Simulation summary

SiH$_{4}$ on 1 ML H-capped Ge(111) (one H atop each top Ge), coverage 0.80 per nm², intact
functional: HSE06-D3//r2SCAN+rVV10
remark: not checked against measurements
adsorption energy (negative if bound): -0.23 eV

substrate-free film of 10 cation planes cut parallel to (110) from a halite-type MgO crystal (Fm-3m), 2×2 cell, with 2 NH3 taken up on each face per 50 Å² cell
functional: r2SCAN+rVV10
remark: not checked against measurements
spacing between cation layers 1 and 2 (counted from the surface, mean of both faces): 1.441 Å
spacing between cation layers 2 and 3 (counted from the surface, mean of both faces): 1.493 Å
spacing between cation layers 3 and 4 (counted from the surface, mean of both faces): 1.479 Å
spacing between cation layers 4 and 5 (counted from the surface, mean of both faces): 1.481 Å
spacing between cation layers 5 and 6 (counted from the surface, mean of both faces): 1.481 Å

InGaZnO$_{4}$ (amorphous), Ga atom (bonded to 4 O; 3.67 Å from the defect) at interstitial H (charge +1; as a hydroxyl; nearest metals Ga at 2.6 Å, In at 2.6 Å, Zn at 2.6 Å, Zn at 2.9 Å and Ga at 3.2 Å)
functional: LAK on r2SCAN geometries
remark: such values missed their lab check; a learned potential made the glass; includes a lasting rearrangement of the glass; the sign means little, as η is near 1
quadrupole coupling C_Q of ⁷¹Ga: 15.7 MHz

the reaction CH3NH* → CH2NH* + H* on Al/Ni-terminated NiAl(110)
functional: r2SCAN+rVV10//rev-vdW-DF2
remark: not checked against measurements
reaction energy (each species adsorbed separately): 0.33 eV

initially bare m-HfO$_{2}$($\bar{1}$11) after adsorption of 10.7 HCl/nm², 1.31 nm² cell
functional: HSE06//r2SCAN+rVV10
remark: a rebuilt layer, which a real surface needn't reach
shift of the vacuum level from the unmodified surface (against the potential deep in the slab): 2.14 eV

amorphous indium zinc oxide with an atomic In:Zn ratio of 1:2, In atom (with a share of the trapped electrons; neighbours O at 2.17, 2.19, 2.28, 2.28 and 2.41 Å; nearest metal Zn at 2.83 Å; 2.04 Å from the defect) at an O vacancy (charge 0; the missing O was bonded to 2 In and 3 Zn; nearest metals Zn at 2.0 Å, In at 2.0 Å, Zn at 2.1 Å, In at 2.2 Å and Zn at 2.5 Å)
functional: r2SCAN ΔSCF
remark: not checked against measurements; a learned potential made the glass; it may ionize in a larger cell
core-level In 3d binding-energy shift (relative to its element's mean in the defect-free film): -0.64 eV

clean Cu(111), reaction pyrrole → NC4H4* + H* (by N-H scission), 0.88 nm² cell, gas at 10 Pa
functional: transition-state theory on r2SCAN+rVV10
remark: this method missed its lab check on sticking probabilities; assumes that the H is carried off
log10 of the net rate per site in s⁻¹, ignoring competing reactions (150 °C): -0.3
log10 of the net rate per site in s⁻¹, ignoring competing reactions (250 °C): -0.1
log10 of the net rate per site in s⁻¹, ignoring competing reactions (350 °C): 0.1
log10 of the net rate per site in s⁻¹, ignoring competing reactions (450 °C): 0.3

ZrO$_{2}$ (polar orthorhombic Pca2₁) doped with Be on 3.12% of the cation sublattice and charge-balanced by vacancies on 1.56% of O sites, stress-free, one quasi-random Zr31BeO63 cell, uniform polarization reversal through the tetragonal structure
functional: r2SCAN+rVV10
remark: not checked against measurements
switching barrier: 22.4 meV per formula unit
energy of the reversed state relative to the start, with the dopants left in place: 5.0 meV per formula unit
spontaneous polarization (half the charge switched along c): 49.3 μC/cm²

monoclinic P21/c ZrO$_{2}$ doped with 12.5% Ti on the cation sites, stress-free, one quasi-random Zr28Ti4O64 cell
functional: PBEsol
remark: not checked against measurements
mean optical permittivity: 5.55

LiAl [Fd$\bar{3}$m], random vacancies on the Li sublattice, 6.2 per 100 lattice sites, or 12% of the Li sites
functional: PBEsol
density of states at the Fermi level: 0.14 states/(eV atom)

the reaction CCHCHCO* → CHCHC* + CO* on Ir(211)
functional: RPBE//rev-vdW-DF2
remark: not checked against measurements
reaction energy (each species adsorbed separately): -1.23 eV

aqueous half-reaction [Ti(OH)4(H2O)2] + H⁺ + e⁻ ⇌ [Ti(OH)3(H2O)3]
functional: ωB97M-V/SMD//B3LYP-D4 with no outer waters
remark: this method missed its lab check; the method's mean absolute error on like measurements is 0.49 V
standard reduction potential vs SHE: -0.33 V